Compound & Symmetry & System & Method & Formation enthalpy [eV] \\
\hline
Al$_6$CuRu$_5$ & No. 65 & neutral vacancy on the aluminum sublattice (next to 6 Al and 8 Ru), 24-atom cell, from the pure elements & DFT (PBEsol) & 4.66 \\